Computed values

compound, space group, system, method, remark, result, experiment
InPd3Sn2, P-6m2, pressurized to 4 GPa, SOGGA11, -, V/N 20.2 Å^3/atom, -
hexagonal gadolinium oxide, -, under biaxial strain of +1.5% in the (10-10) plane, optB86b-vdW+U+SOC, -, theoretical energy gap 3.84 eV, unstrained Gd2O3 (Ia-3): band gap 5.5 eV
Bi4Br3Ca4IO8, Cm, -, r2SCAN, -, minimum first-shell distance around Ca 2.321 Å; maximum first-shell bond length around calcium 2.340 Å, -
tungsten diboride (WB2), R-3m, -, r2SCAN, -, a-axis length 2.928 Å; lattice parameter c 11.56 Å; calculated density 11.92 g cm⁻³; average distance from each atom to its closest neighbor 1.955 Å, WB2 (hexagonal): density 12.75 g/cm³
PSb2Te3, Cm, uniaxial strain ε = +0.5% along [001], rVV10, "doubtful: the cells may differ in a second way, such as a distortion that only some of them made, so their differences needn't come from the stated change", V/N 31.6 Å^3/atom, -
C4H7I2NS2, Cc, uniaxial strain ε = +0.8% along [010], HSE06, -, theoretical energy gap 3.18 eV, -
Ag7Tl, Fm-3m, -, HSE06, -, V/N 18.5 Å^3/atom, -
ordered Hf1.5Zr2.5Zn, Amm2, -, PET-OMat-S (machine-learned potential), -, lowest zone-center optical phonon frequency (negative if imaginary) 72.78 1/cm, -